Computed values

We ran PBE0-D3(BJ)/SMD//B3LYP-D4 with no outer waters on the aqueous conversion of [B(C6H6O7)(OH)(H2O)] (tetrahedral, singlet, ligand bound by 1 alcohol O and 1 carboxyl O, protonated at carboxyl O ×2) to [B(C6H6O7)(OH)] (trigonal planar, singlet, ligand bound by 1 alcohol O and 1 carboxyl O, protonated at carboxyl O ×2) (balanced by liquid water; ligand, in any protonation state: citrate) (remark: not checked against measurements) and found that its Gibbs energy change under standard-state conditions at 25 °C is -6.3 kJ/mol.
When YRh3Si2 (P6/mmm) (r2SCAN structure) is calculated with LAK, the ρλ along the a axis at constant λ is 39.2 ×10⁻¹⁶ Ω m², the (ρ₀λ)_c, constant mean free path is 7.83 ×10⁻¹⁶ Ω m² and the resistivity × mean free path (constant MFP, based on direction-averaged conductivity) is 16.8 ×10⁻¹⁶ Ω m².